Computed values

formula & method & remark & result \\
\hline
Σ43 (335)[1-10] symmetric tilt grain boundary in diamond-cubic C & PBEsol & not checked against measurements & grain boundary energy 2.081 J/m² \\
Σ83 (735)[11-2] symmetric tilt grain boundary in fcc Au & r2SCAN & this method missed its lab check & grain boundary energy 0.378 J/m²; excess volume per area 0.35 Å \\
Σ3 (110) twist grain boundary in CsCl-type NiAl & r2SCAN & not checked against measurements & grain boundary energy 0.537 J/m²; excess volume per area 0.09 Å \\
Σ99 (7 7 10)[1-10] symmetric tilt grain boundary in bcc W & PBEsol & the same calculation in r2SCAN missed its lab check & grain boundary energy 2.434 J/m² \\
Σ3 asymmetric tilt grain boundary in face-centred cubic copper that joins an (771) plane to an (113) plane about the [1-10] tilt axis & r2SCAN & this method missed its lab check & grain boundary energy 0.42 J/m²; excess volume per area 0.12 Å \\
Σ = 19 (532)[-111] symmetrical tilt GB in fcc Ag & PBEsol & the same calculation in r2SCAN missed its lab check & grain boundary energy 0.658 J/m² \\
(11-24)[1-100] symmetric tilt grain boundary in hcp Hf & r2SCAN & this method missed its lab check; a lower structure may exist; may depend on the cell's size; the boundary is a wide layer & grain boundary energy 0.622 J/m²; excess volume per area 0.14 Å \\
(212) twin boundary in rutile TiO2 & PBEsol & not checked against measurements; may depend on the cell's size & grain boundary energy 0.710 J/m² \\
(11-20) twin boundary of MoP in its WC-type structure & RPBE & not checked against measurements & grain boundary energy 0.830 J/m² \\
asymmetric 48.9° grain boundary (1 -4 0)/(-10 -2 7) (Σ51) in L12 Al3Sc & RPBE & not checked against measurements & grain boundary energy 0.95 J/m² \\
Σ3 (112)[1-10] symmetric tilt grain boundary in fcc Rh & r2SCAN & this method missed its lab check & grain boundary energy 0.969 J/m²; excess volume per area 0.21 Å \\
Σ41 (540)[001] symmetric tilt grain boundary in fcc Ir & r2SCAN & this method missed its lab check & grain boundary energy 1.605 J/m²; excess volume per area 0.29 Å \\